amorphous HfO2 with 6.7 OH/nm², SiCl4 adsorbed, 1.19 nm² supercell
functional: r2SCAN+rVV10
remark: one patch of a glass that a learned potential made
shortest adsorbate–surface Si–O distance (Si of the adsorbate, O of the surface): 1.78 Å
shortest adsorbate–surface Cl–Hf distance (Cl of the adsorbate, Hf of the surface): 2.67 Å
shortest adsorbate–surface Cl–H distance (Cl of the adsorbate, H of the surface): 2.17 Å
relative lengthening of the molecule's most elongated Si-Cl bond upon adsorption: 15 %
Bader net charge of the adsorbate: 0.07 e

clean TiN (100) facet, reaction Mo(CO)6 → Mo(CO)5* + CO* at a full inhibitor layer of butylamine (bound by BuNH2 → C4H10N* + ½ H2; 5.6 per nm²), 1.78 nm² supercell
functional: r2SCAN+rVV10
remark: not checked against measurements; from a constrained structure, not a true saddle
TS energy relative to separated reactants: 3.56 eV
transition-state energy difference between the inhibited and uninhibited surfaces (inhibited − uninhibited, each at its best site): 4.64 eV